{"formula": "pristine (001) facet of m-HfO2", "case": "surface Hf atom (bonded to 4 O and 2 H; 0.9 Å below the adsorbate-free surface's top heavy atom) beside reacted SiH4 (split into SiH3 (on Hf and O) and H (on Hf)), coverage 0.95 × 10¹⁴ cm⁻²", "xc": "r²SCAN ΔSCF on r²SCAN+rVV10 geometries", "remark": "its lab check passed, but had no case like this; the surface is metastable, as it has a lower form; other products may be lower; less sure for a transition metal in a compound", "core-level Hf 4f7/2 binding-energy shift (relative to the substrate's own line) [eV]": -0.12, "initial-state part of the Hf 4f7/2 shift (relative to the substrate's own line) [eV]": -0.22, "final-state (screening) part of the Hf 4f7/2 shift (relative to the substrate's own line) [eV]": 0.10}